We ran r²SCAN+rVV10 on the reaction O-H* + SiMe3(NMe2) → O-SiMe2(NMe2)* + CH4 (first ligand exchange) on amorphous SiO$_2$ with 4.1 OH groups per square nanometer (surface cell area 1.45 nm²) (remark: one patch of a glass that a learned potential made) and found that its Si-O internuclear distance across the new bond in the optimized product structure is 1.69 Å.